DFT results

We ran SevenNet-l3i5 (machine-learned potential) on LuMo6S8 [R-3] and found that its volume is 18.1 Å³ per atom.